{"formula": "isolated slab with 6 metal-atom layers built from bulk ferroelectric Pca21 HfO2 in the (001) orientation", "case": "polar axis c, 1×2 cell, with 2 × (OH⁻ added on the positive face and H⁺ added on the negative face), doped with 1 Al for Hf and 1 F for O per 52 Å² cell, dopants in the outermost cation layer at the polarization's positive face", "xc": "r²SCAN+rVV10", "remark": "this method missed its lab check", "E_seg (referenced to the film center, negative if favorable) [eV per Al]": -1.358}